Calculated properties

HSE06 run on monoclinic HfO2 (P21/c), Si on Hf's site next to Si on Hf's site, charge -1, spin 1/2, about C1 symmetry, nucleus: Si with 3 O at 1.67 to 1.70 Å, part of the defect and with the most spin (remark: this charge is never the stable one; the isotropic part lacks core polarization) finished: ²⁹Si a_iso = -1654 MHz, anisotropic ²⁹Si hyperfine constant b (A∥ = a + 2b) = -59.4 MHz
HSE06 on r2SCAN geometries run on a-In–Ga–Zn–O with cation ratio In:Ga:Zn = 2:1:3, Zn atom (bonded to 4 O; 3.25 Å from the defect) at an O vacancy (charge +2; the missing O was bonded to 3 In and 1 Zn; nearest metals In at 2.2 Å, Zn at 2.4 Å, In at 2.4 Å, In at 2.5 Å and Zn at 2.8 Å) (remark: such values missed their lab check; a learned potential made the glass; the sign means little, as η is near 1) finished: ⁶⁷Zn quadrupolar coupling constant C_Q = -27.8 MHz
HSE06 run on cubic Y2O3, V_Y–Hf_Y center, charge -1, spin 1/2, on the Y site with 6 O at a mean 2.28 Å and the Y site with 6 O at a mean 2.28 Å, about C1 symmetry, nucleus: Y with 6 O at 2.23 to 2.32 Å, 2.3 Å from the atom with the most spin (remark: this charge is never the stable one) finished: ∫(ρ↑ − ρ↓) dV over the atom's Voronoi cell = -0.006 electrons, l = 0 projected spin population in the atom's PAW sphere = -0.001 electrons, p-orbital spin population in the atom's PAW sphere = -0.004 electrons, d contribution to the site's PAW-sphere spin magnetisation = -0.008 electrons, f-orbital spin population in the atom's PAW sphere = 0.001 electrons
PBE0-D3(BJ)/SMD//B3LYP-D4 run on OH⁻ attack on the Si-C bond of Si(OH)-CH2 at one corner of cage Si4(CH2)6, the remaining corners capped with H, in water (cluster model of SiC), with 3 extra explicit water molecules and 1 M etchant, via an associative route (remark: this method missed its lab check) finished: Gibbs free energy barrier at 25 °C (largest rise from the reactants or any preceding minimum) = 132.8 kJ/mol, log₁₀(k_TST/s⁻¹) per bond (25 °C, [etchant] = 1 M) = -10.5
LDA run on antipolar orthorhombic (Pbca) HfO2 where La occupies 6.25% of the cation sites and the O sublattice has 1.56% compensating and 1.56% uncompensated vacancies, zero external stress, random alloy modelled by one Hf30La2O62 SQS (remark: not checked against measurements) finished: short lattice constant of the pseudocubic cell = 4.969 Å, intermediate pseudocubic lattice parameter = 5.037 Å, maximum pseudocubic lattice parameter = 5.200 Å
r2SCAN+rVV10 run on dimerized Si(100) slab (2×1 reconstruction, one terminal H per dimer atom), gain peak (mostly the C-H stretch of CH bonded to two C and Hf) in the infrared difference spectrum (after less before, reacting groups only, field normal to the surface, 20 cm-1 line width) of the step Si-H* + Hf(MeCp)2Me(OMe) → Si-Hf(MeCp)2(OMe)* + CH4, A_cell = 1.2 nm² (remark: not checked against measurements; the product may have lower forms) finished: IR intensity gain per cell, expressed as a single line of equal peak height = 2.6 km/mol
HSE06 on r2SCAN geometries run on a-In–Ga–Zn–O with cation ratio In:Ga:Zn = 1:3:2, O atom (bonded to 1 In and 2 Ga at 1.84 to 2.15 Å), defect-free, melt-quenched sample 6 (remark: such values missed their lab check; a learned potential made the glass) finished: electric quadrupole coupling constant C_Q of the O-17 nucleus = 5.67 MHz
LAK + Landauer transport run on Mg at the Σ3 (111)[1-10] symmetric tilt grain boundary in bcc W, sitting substitutionally on W positions, solute excess counted as 1.44 solute atoms per nm² (remark: the same calculation in r2SCAN missed its lab check on pure metals' clean boundaries; may not be converged) finished: increase in resistance-area product over the clean boundary = -0.010 fΩ m², specific resistance = 1.66 fΩ m², mean probability of electron backscattering at the interface = 55.1 %, area-normalized Landauer conductance = 0.3313 ×10¹⁵ S/m²